Calculations on neutral V_{Si} (site 2 of 2) in tetragonal ordered Ge₀.₅Si₂.₅N₄ (I-4, No. 82) (28-atom supercell) with DFT (LDA) yield a net spin moment of the cell of 4 μB and a largest spin moment on one atom of 0.661 μB.
With optB88-vdW, we obtain for Zr_{Sc} in rhombohedral scandium orthoaluminate (R3c, No. 161) (25% Zr doping) a net spin moment of the cell of 0.998 μB and a largest spin moment on one atom of 0.427 μB.
Calculations on In substituting for Mo (next to 6 S) in TaMo3S5Se3 (P3m1) (11.1% In) with DFT (LDA) yield a net spin moment of the cell of 0.001 μB and a largest spin moment on one atom of 0.000 μB.
With DFT-PBEsol, we obtain for neutral V_{Si} in alpha-quartz silicon(IV) oxide (P3₁21, No. 152) (27-atom supercell) a net spin moment of the cell of 4 μB and a largest spin moment on one atom of 0.830 μB.